With transition-state theory on r²SCAN+rVV10, we obtain for the reaction OctPO3H2 → C8H18O3P* + H* (by O-H scission, opening one of the surface's Si-N bonds; OctPO3H2 = octylphosphonic acid) on amorphous Si3N4 with 4.3 NH2 and 4.3 NH per nm² (2.33 nm² cell, gas at 10 Pa) (remark: this method missed its lab check on sticking probabilities; a higher saddle may lie on the way; its edge-sharing tetrahedra may be unusually reactive; one patch of a glass that a learned potential made; the slab has a lower form) a log10 of the forward prefactor in s⁻¹ at 250 °C, with the adsorbed state as the initial state of 13.8 and a log k (base 10, k in s⁻¹) for the surface reaction from the adsorbed state at 250 °C of 12.0.
With transition-state theory on r²SCAN+rVV10, we obtain for the reaction O-H* + HfCpCl3 → O-HfCl3* + CpH (HfCpCl3 = trichloro(cyclopentadienyl)hafnium) at a full inhibitor layer of (dimethylamino)trimethylsilane (bound by SiMe3(NMe2) + H* → SiC3H9* + C2H7N; 2.8 per nm²), less one molecule per cell, on a-SiO2 (4.1 OH/nm²) (supercell area 1.45 nm², p_gas = 10 Pa) (remark: not checked against measurements; one patch of a glass that a learned potential made; the slab has a lower form; with estimated vibrations) a log10 of the forward prefactor in s⁻¹ at 250 °C, with the adsorbed state as the initial state of 11.4 and a log k (base 10, k in s⁻¹) for the surface reaction from the adsorbed state at 250 °C of -1.9.